{"compound": "CoPd9", "space_group": "P4/mmm", "method": "r²SCAN", "maximum magnetic moment on an individual atom [μ_B]": 2.29, "μ_0M [T]": 0.43, "absolute DOS spin polarization at E_F [%]": 68, "energy of the lowest non-ferromagnetic order relative to the ferromagnetic state [meV per magnetic atom]": 35}
{"compound": "SiO2 (silica)", "space_group": "R-3", "observed": "SiO2 (amorphous, fused quartz): density 2200 kg/m³ (298 K); SiO2 (phase not stated): cohesive energy 6.43 eV per atom (heats of formation)", "method": "r²SCAN", "volumetric mass density [g/cc]": 1.95, "decomposition energy ΔE_d (compound minus competing phases) [meV/atom]": 15, "E_coh [eV per atom]": 6.46}
{"compound": "ScHfN2", "space_group": "R-3m", "method": "GGA-PBEsol", "ΔE_f [eV per atom]": -2.06}
{"compound": "Mn2CoNi", "space_group": "Fm-3m", "method": "r²SCAN", "total magnetic moment per atom [μ_B/atom]": 2.27}
{"compound": "EuCu11SiO4(PO4)3", "space_group": "Cm", "method": "r2SCANh", "V/N [Å³ per atom]": 12.4}
{"compound": "ZnSc5Nb6O24", "space_group": "P1", "method": "r²SCAN", "ΔE_f [eV per atom]": -3.13}
{"compound": "HfTi3GeSi7", "space_group": "P-1", "system": "(001) surface", "method": "r²SCAN", "remark": "on (001), next to Hf and Si", "r2SCAN N2(g) dissociative chemisorption barrier [eV]": 0.29, "dissociation barrier of adsorbed N2 (r2SCAN) [eV]": 1.03, "r2SCAN TS energy for N2 dissociation relative to the gas-phase molecule and clean surface [eV]": 0.29}
{"compound": "CdBeTe2", "space_group": "Pna21", "method": "r²SCAN", "V/N [Å³ per atom]": 28.2}
{"compound": "Hg(HF2)F·H2O", "space_group": "P21/m", "method": "r2SCAN+rVV10", "volumetric mass density [g/cc]": 6.05, "E_coh [eV per atom]": 3.10}
{"compound": "NiSiTe", "space_group": "P213", "method": "r2SCAN+rVV10", "total magnetic moment per atom [μ_B/atom]": 0.00}
{"compound": "Rb2MgZn2Si2H10", "space_group": "P-1", "method": "r2SCANh", "computed E_g^dir [eV]": 3.17, "volumetric mass density [g/cc]": 2.46, "decomposition energy ΔE_d (compound minus competing phases) [meV/atom]": 21}
{"compound": "ScRh3Ga2", "space_group": "P-3m1", "method": "r²SCAN", "V/N [Å³ per atom]": 14.4}
{"compound": "β-mercury sulfide", "method": "r2SCAN+rVV10", "elongation of the Wulff shape": 1, "flatness of the Wulff construction": 1, "largest {hkl} Wulff area fraction [%]": 43, "mean surface energy of the equilibrium morphology [J m-2]": 0.34, "energy of formation for a particle 5 nanometres in size [eV per atom]": -0.132, "degree of sphericity of the equilibrium crystal habit": 0.96}
{"compound": "K4SnSe4", "space_group": "Pnma", "method": "the study of doping limits (r2SCAN, against HSE06's band edges)", "p-type pinning level E_pin − E_VBM [eV]": 0.38}
{"compound": "Fe5GeB2", "space_group": "I4/mcm", "system": "double counting: fixed, kelvin: 600", "method": "PBEsol+DMFT at 600 K with a fixed double counting, paramagnetic", "DMFT gap in the paramagnetic phase [eV]": 0.0, "correlation-induced mass enhancement calculated with DMFT": 2.90, "electronic specific heat coefficient γ per formula unit from dynamical mean-field theory [mJ/(mol K²)]": 117.6, "largest screened local moment along one axis from paramagnetic DMFT [μ_B]": 1.40, "largest instantaneous local magnetic moment along one axis from DMFT [μ_B]": 2.12}
{"compound": "AgCuSc2O4", "space_group": "R-3m", "method": "HSE", "computed band-gap energy [eV]": 3.10}
{"compound": "K4LaBi3S8", "space_group": "R-3m", "method": "r2SCAN+rVV10", "total magnetic moment per atom [μ_B/atom]": 0.00}
{"compound": "Pt2Si3", "space_group": "P-4m2", "method": "r²SCAN", "V/N [Å³ per atom]": 17.6}
{"compound": "Cu5TeS2", "space_group": "Cmc21", "method": "r²SCAN", "ΔE_f [eV per atom]": -0.17}
{"compound": "TaWTcC2N", "space_group": "Amm2", "method": "GGA-PBEsol", "V/N [Å³ per atom]": 10.2}
{"compound": "KAg2TaS4", "space_group": "Ama2", "method": "r²SCAN", "ΔE_f [eV per atom]": -0.88}
{"compound": "SrNiBN", "space_group": "P4/nmm", "method": "r2SCAN+rVV10", "ΔE_f [eV per atom]": -0.87}
{"compound": "Ca3YO3N", "space_group": "I-42m", "method": "r²SCAN", "ΔE_f [eV per atom]": -2.83}
{"compound": "NaAgGeF6", "space_group": "P321", "method": "HSE", "ΔE_f [eV per atom]": -2.42}